DFT (PBEsol) run on diamond-cubic germanium (Fd-3m), F–S defect pair (Fᵢ–S_{Ge}), trigonal C_3v center with net charge +1, cell parameters taken from experiment (remark: the cell may be too small) finished: F–Ge bond length at the defect (64-site supercell, single k-point) = 1.929 Å, average S–Ge bond length (3 bonds of the defect S, 64-site supercell, single k-point) = 2.461 Å